First-principles data

At the MACE-MPA-0 (machine-learned potential) level, Cd3Mg2S4Se [R3m] shows a formation energy from the elements of -0.9 eV/atom. According to DFT-r2SCAN, CaS3 [Aea2] (-2.25% biaxial strain in the (001) plane) has a softest optical mode frequency at q = 0 (negative if unstable) of 42.99 1/cm.